Simulation summary

gaseous CNMe, name: methyl isocyanide by ωB97X-D3(BJ) → zero-point vibrational energy (ZPVE) 1.241 eV, harmonic wavenumber of the lowest-frequency vibration 278 cm-1, highest harmonic frequency 3169 cm-1